DFT results

## perovskite BaZrO3 with 1 Ba for Zr and 1 O vacancy in 8 formula units, lowest arrangement found, stress-free, space group P1, pseudocubic axes a ≤ b ≤ c, single domain at 0 K and fixed strain
r²SCAN+rVV10 with PBEsol's Born charges and ε∞ results
remark: this method missed its lab check; a very soft mode makes the permittivity uncertain along one axis; the cell is polar, so this may be a frozen ferroelectric's response
lowest principal static dielectric constant: 33.0
middle eigenvalue of the static dielectric tensor: 45.3
largest principal static dielectric constant: 65.3